DFT results

nickel disilicide (Fm-3m), -3% uniaxial strain along [001], other dimensions held by revPBE => near-Fermi-level density of states (DOS, window half-width ≈ 0.2 eV) 0.296 states/eV per atom, ⟨v_F⟩ 6.797 10⁵ m/s, energy difference ΔE with respect to the unstrained lattice 6.884 meV/atom, stress along the uniaxial loading direction (positive for tension) -5.525 GPa